First-principles data

Formula	Space group	Functional	Remark	Formation enthalpy [eV per atom]
HfMoS4	R3m, no. 160	DFT (LDA)	doubtful: it includes the strain energy of another functional's geometry	-1.21
Sn2Pb2CGe3	Pmm2, no. 25	DFT (LDA)	-	0.52
V3CrB2	Fmm2, no. 42	hybrid DFT (HSE06)	-	-0.43
PdPtSn2S8	P-1	r²SCAN+D3(BJ)	-	-0.52